Calculated properties

- ordered Ga₀.₈₇₅Al₀.₁₂₅As in F4̄3m, cubic, copper interstitial defect (Cuᵢ), ordered alloy: r²SCAN with HSE06 band edges (remark: a lower state may be missing; a charge may not be stable; the guest may have taken a host atom's site; a further charge may be stable) lowest stable charge -1 e
- one H₂O molecule on unsupported graphene containing a single-hexagon pore of six vacant sites: rev-vdW-DF2 on r²SCAN+rVV10 geometries (remark: r2SCAN+rVV10 missed its lab check on the few such cases measured; one such state, which may not be the lowest) energy relative to the free gas (dissociated and chemisorbed) -7.56 eV
- Si in Fd-3m, Tl on Si's site at the 90° Shockley partial, Burgers vector 1/6⟨112⟩, line along ⟨110⟩, glide plane (111), core structure: glide set, with the single-period reconstruction, one defect per 15.4 Å of line: HSE06 on r²SCAN geometries (remark: not checked against measurements) most stable charge state (at the core, Fermi level at mid-gap) -1 e, most stable charge state (in the bulk, Fermi level at mid-gap) -1 e, transition level above the bulk valence band (+1/-1, at the core) 0.25 eV, transition level above the bulk valence band (0/-1, in the bulk) 0.20 eV
- amorphous oxide with a metal composition of In:Ga:Zn = 3:1:1, Ga atom (bonded to 4 O; 3.86 Å from the defect) at an O vacancy with one H 2.8 Å away (charge -1; as H on metal; the missing O was bonded to 3 In and 1 Ga; the metals nearest to the vacant site are Ga at 1.4 Å, In at 2.0 Å, In at 2.5 Å, In at 3.6 Å and Ga at 3.9 Å): r2SCAN (remark: not checked against measurements; a learned potential made the glass; metals trap two of the electrons, and in HSE06 such forms are almost never as stable as charge +1; without the cell's charged background, about 0.2 eV higher per unit of positive charge; with the core hole its sign may differ) initial-state Ga 1s binding-energy shift (relative to its element's mean in the defect-free film) -0.28 eV, initial-state Ga 1s binding-energy shift (relative to the same atom without the defect) -0.13 eV
- BN in F-43m, O on N's site next to a vacancy of B, charge 0, spin 1, about C3v symmetry, nucleus: N with 4 B at 1.56 to 1.58 Å, 2.46 Å from the atom with the most spin, mean of 6 alike: r²SCAN on HSE06 geometries quadrupole coupling eQVzz/h of ¹⁴N 0.20 MHz, net spin on the atom (in its Voronoi cell) 0.038 electrons
- reaction Ir(hfac)(CO)2(g) + 5/2 O2(g) → Ir(s) + 5/2 CF2O(g) + 2 CO2(g) + 5/2 CO(g) + HF(g), hfac: hexafluoroacetylacetonate: CCSD(T) with measured sublimation enthalpies reaction enthalpy at 298 K -9.85 eV
- (Li, Al) co-doped layered hexagonal ZnO with 16.7% Li and 16.7% Al on the cation sites, layers held flat, 0 GPa, Zn₃₂Li₈Al₈O₄₈ quasirandom supercell, single configuration: r2SCAN (remark: not checked against measurements) lattice constant a 3.403 Å, lattice constant c 4.289 Å
- initially bare 4H-SiC(11-20), after adsorbing 3.7 I per nm², reaction 1/2 I2(g) → I(surface), 1.07 nm² cell: rev-vdW-DF2//r²SCAN+rVV10 (remark: r2SCAN+rVV10 missed its lab check on metals) mean reaction energy (from zero up to this coverage) -1.49 eV, mean reaction energy (from 1.9 per nm² up to this coverage) -1.49 eV
- NbN in Fm3̄m, cubic, under uniaxial compression along [111], all other stress components relaxed: RPBE (remark: in r2SCAN the structure is unstable, or nearly so, even before it's strained) true compressive stress (at 12% compressive strain) 30.5 GPa, true compressive stress (at 14% compressive strain) 33.2 GPa, true compressive stress (at 16% compressive strain) 35.0 GPa, true compressive stress (at 18% compressive strain) 35.7 GPa, true compressive stress (at 19% compressive strain) 35.3 GPa, true compressive stress (at 20% compressive strain) 34.3 GPa
- Ge–Ge bond rupture on HF₂⁻ attack in aqueous medium (germanium represented by the cluster GeH₂(GeH₃)–GeH₃), direct reaction in 1 M etchant without forming an adduct, 6 extra explicit solvent waters: ωB97M-V/C-PCM//B3LYP-D4 (remark: this method missed its lab check; no saddle was found, so a constrained structure stands in for it) Gibbs energy of the first transition state relative to the separated reactants (Ge-F forms, Ge-Ge breaks and 2 H transfers, 25 °C) 165.2 kJ/mol
- water-induced Ge–N bond breaking at an oxidized germanium nitride surface under aqueous conditions (cluster model: GeF₃-NHGe(OH)₃), pure water, 3 explicit water molecules added, via the associative pathway: LC-ωPBE-D3(BJ)/SMD//B3LYP-D4 (remark: this method missed its lab check; in ωB97M-V/SMD it lies below a neighboring minimum, so is no barrier from that side) Gibbs energy of the second transition state relative to the separated reactants (H transfer, 25 °C) -22.0 kJ/mol
- w-AlN, hafnium–lithium complex (Hf_{Al}–Li_{Al}), charge 0, spin 1/2, about C1 symmetry, nucleus: Al with 4 N at 1.87 to 1.89 Å, 1.89 Å from the atom with the most spin, the lower in isotropic coupling's size of 2 such: DD-PBE0 on HSE06 geometries (remark: the isotropic part lacks core polarization) isotropic ²⁷Al hyperfine coupling a -27.5 MHz, axial ²⁷Al hyperfine coupling b (A∥ = a + 2b) 1.15 MHz
- amorphous oxide with a metal composition of In:Ga:Zn = 2:1:1, O atom (bonded to 3 In and 1 Zn; 3.88 Å from the defect) at an O vacancy holding one H (charge -1; as H on metal; the missing O was bonded to 3 In and 1 Zn; nearest metals In at 1.8 Å, In at 2.1 Å, Zn at 2.2 Å, In at 2.3 Å and Ga at 3.2 Å): HSE06 on r²SCAN geometries (remark: such values missed their lab check; a learned potential made the glass; it may ionize in a larger cell; metals trap two of the electrons, and in HSE06 such forms are almost never as stable as charge +1) quadrupole coupling C_Q of ¹⁷O 3.60 MHz
- Ruddlesden-Popper Sr5Ti4O13 with 1 La for Sr and 1 Na for Sr in 2 formula units, lowest arrangement found, stress-free, space group P1: r²SCAN+rVV10 (remark: not checked against measurements) mean bond length of Sr 2.698 Å, shortest bond of Sr 2.426 Å, effective coordination number of Sr 10.2, largest displacement of Sr from its ideal site 0.17 Å, mean bond length of La 2.661 Å, shortest bond of La 2.495 Å
- amorphous oxide with a metal composition of In:Ga:Zn = 1:3:2, O atom (bonded to 1 In, 1 Ga and 1 Zn at 1.84 to 2.12 Å), pristine structure from quench run 8: HSE06 on r²SCAN geometries (remark: such values missed their lab check; a learned potential made the glass) quadrupole coupling C_Q of ¹⁷O 4.00 MHz
- the reaction RuCp2* → Ru(Cp)* + (Cp)* on Al/Ru-terminated RuAl(110): harmonic transition-state theory on r²SCAN+rVV10//rev-vdW-DF2 (remark: the same calculation in rev-vdW-DF2 missed its lab check on barriers; the path may rise further; only an estimate, as no saddle converged; the slab's lower magnetic state isn't used) log10 of the forward rate constant in s⁻¹ (200 °C) -5.6, log10 of the forward rate constant in s⁻¹ (300 °C) -2.4, log10 of the forward rate constant in s⁻¹ (400 °C) -0.2, log10 of the backward rate constant in s⁻¹ (300 °C, per site at unit coverages) -21.0, log10 of the reaction probability per collision from the gas (300 °C) -10.1
- bare Cu(100) surface, ordered monolayer of the thiol C7H8S (R-SH → RS* + ½ H2, R = benzyl), 3.94 molecules per square nanometre, with 2 in the computational cell: rev-vdW-DF2 (remark: this kind of calculation missed its lab check; without the metal adatoms that real thiolates bind) monolayer thickness (from the uncoated surface's top atom to the molecules', not counting H) 6.2 Å
- MgO in Fm3̄m, cubic, vanadium-on-magnesium substitution, charge 0, spin 3/2, about Oh symmetry, nucleus: V with 6 O at 2.14 Å, part of the defect and with the most spin: r²SCAN on HSE06 geometries (remark: not checked against measurements) quadrupole coupling eQVzz/h of ⁵¹V 0.00 MHz
- Si-doped tetragonal Hf₀.₂₅Zr₀.₇₅O₂ (P42/nmc) with 6.25% of the cation sites substituted, 0 GPa, Zr₂₃Hf₇Si₂O₆₄ quasirandom supercell, single configuration: r²SCAN+rVV10 (remark: this method missed its lab check; the tetragonal cell is distorted, and is tetragonal only on average) mean static permittivity (at fixed strain) 46.8, lowest principal static permittivity (at fixed strain) 19.6, middle principal static permittivity (at fixed strain) 51.1, highest principal static permittivity (at fixed strain) 69.7
- gaseous RuOCl4: ωB97X-D3(BJ) dipole moment 1.09 D
- dissociation of adsorbed cyclo[C(CH₃)(SiCl₃)CHCHCHCH] into adsorbed cyclo[C(CH₃)(SiCl₂)CHCHCHCH] and adsorbed Cl on the Si-terminated (210) surface of HfSi (cell axes ordered b < c < a): harmonic transition-state theory on optB88-vdW//rev-vdW-DF2 (remark: the same calculation in rev-vdW-DF2 missed its lab check on barriers) log10 of the forward rate constant in s⁻¹ (200 °C) 5.2, log10 of the forward rate constant in s⁻¹ (300 °C) 6.6, log10 of the forward rate constant in s⁻¹ (400 °C) 7.5, log10 of the backward rate constant in s⁻¹ (300 °C, per site at unit coverages) -11.4, log10 of the reaction probability per collision from the gas (300 °C) -1.9
- splitting of surface-bound HI into adsorbed hydrogen and iodine atoms on Si-terminated Mo₅Si₃(110): RPBE//rev-vdW-DF2 (remark: not checked against measurements) reaction energy (each species adsorbed separately) -1.98 eV
- added chlorine atom in amorphous TiN, average over simulation cells, zero-point energy not included: PBEsol on rescaled r²SCAN geometries (remark: not checked against measurements; the glass itself settled at a site, which makes this unsure; a most stable site has a host atom moved to another place, and a lower one may have been missed; a site's energy may be too low, if the glass itself settled; a learned potential made the glass) solution energy at the most stable site (per atom, from Cl2 gas) -1.91 eV
- gaseous Si(NSi2H6), name: (disilylamido)silicon: binary-encounter-Bethe (BEB) theory on G0W0 levels//ωB97X-D3(BJ) (remark: not checked against measurements) total electron-impact ionization cross section at 8 eV 0.270 Å², total electron-impact ionization cross section at 10 eV 0.759 Å², total electron-impact ionization cross section at 12 eV 1.47 Å², total electron-impact ionization cross section at 15 eV 3.48 Å², total electron-impact ionization cross section at 20 eV 7.16 Å², total electron-impact ionization cross section at 30 eV 11.8 Å²
- HfO₂/SiO₂/strained-Si₀.₇₅Ge₀.₂₅(001) stack (Si in-plane lattice parameter), Si vacancy with added 3 H (charge +1; 2.9 Å into the Si0.75Ge0.25 from the Si0.75Ge0.25/SiO2 interface at the channel's upper face; nearest its centre are H at 1.0 Å, H at 1.2 Å and H at 1.2 Å) in a stack: PBEsol on HSE06 geometries (remark: atoms' shifts narrowly missed their lab check; one small model of the interface; the alloy is an ordered stand-in) initial-state Si 2p binding-energy shift caused by the defect (one atom 2.5 Å from the defect's centre, the lower in value of 2 sorts there) -0.18 eV, initial-state Si 2p binding-energy shift caused by the defect (one atom 2.5 Å from the defect's centre, the higher in value of 2 sorts there) -0.05 eV, initial-state Si 2p binding-energy shift caused by the defect (one atom 2.6 Å from the defect's centre) -0.09 eV, initial-state Si 2p binding-energy shift caused by the defect (one atom 2.9 Å from the defect's centre) 0.53 eV, initial-state Si 2p binding-energy shift caused by the defect (mean over 2 atoms 3.8 Å from the defect's centre) 0.17 eV, initial-state Ge 2p binding-energy shift caused by the defect (one atom 3.8 Å from the defect's centre) 0.11 eV
- ordered Mg₀.₅Zn₀.₅O in Pmc2₁, orthorhombic, yttrium-on-magnesium substitution (Y_{Mg}), ordered alloy: r2SCAN Bader charge of the Y atom (defect charge +1) 2.16 e
- Ga₂O₃ in the amorphous phase, O atom (bonded to 3 Ga; 3.46 Å from the defect) at an O vacancy holding one H (charge -1; as H on metal; the missing O was bonded to 3 Ga; nearest metals Ga at 1.4 Å, Ga at 1.5 Å, Ga at 2.6 Å, Ga at 2.8 Å and Ga at 3.4 Å): LAK on r²SCAN geometries (remark: such values missed their lab check; a learned potential made the glass; the structure isn't a minimum in HSE06; metals trap two of the electrons) quadrupole coupling C_Q of ¹⁷O 6.07 MHz
- H interstitial near the o-HfO₂(100)/a-Al₂O₃ interface, 3.5 Å into the amorphous Al2O3 from interface 1, bonded to 1 O at charge +1, bonded to 2 Al at charge -1, Fermi level at the VBM of orthorhombic HfO2, against H2 molecules: r2SCAN (remark: one site in one model; its depth differs with its charge; not checked against measurements) formation energy (charge +1) -2.35 eV
- Ti₅Si₃ in P6₃/mcm, hexagonal, Mn₅Si₃ prototype, [0001] tensile loading, all other stresses zero: r2SCAN (remark: run without spin, though a magnetic state lies lower at the highest stress) true tensile stress (at 1% tensile strain) 2.61 GPa, true tensile stress (at 2.5% tensile strain) 6.25 GPa, true tensile stress (at 5% tensile strain) 11.6 GPa, true tensile stress (at 7.5% tensile strain) 15.9 GPa
- wurtzite GaN, boron–beryllium complex (B_{Ga}–Be_{Ga}), charge 0, spin 1/2, about Cs symmetry, nucleus: N with 1 B at 1.60 Å and 2 Ga at 2.01 Å, with the most spin: HSE06 principal ¹⁴N hyperfine value (smallest in size) -4.46 MHz, principal ¹⁴N hyperfine value (middle in size) -5.37 MHz, principal ¹⁴N hyperfine value (largest in size) 109 MHz, core-polarization part of the isotropic ¹⁴N hyperfine coupling -38.9 MHz
- hydroxylated m-ZrO₂(1̄11) at a bridging OH coverage of 4.5 nm⁻², Si atom (bonded to 2 H and N, and to 2 O of the surface) of intact adsorbed SiH3(NiPr2), 0.75 nm⁻² coverage: PBEsol ΔSCF on r²SCAN+rVV10 geometries (remark: not checked against measurements; a bond of the surface opens) core-level Si 2p3/2 binding-energy shift (relative to Si bonded to 3 H and N in gaseous SiH3(NiPr2)) -1.01 eV
- a regular Si-Si bond with added Cl near the interface of nitrided SiO2 on Si(001), 1.2 Å into the Si from interface 1: HSE06 (remark: one site in one model; a metastable level; the defect moves or rebonds away from this site; this method missed its lab check) transition level above valence band of Si (+1/0) 0.79 eV, transition level above valence band of Si (0/-1) 0.22 eV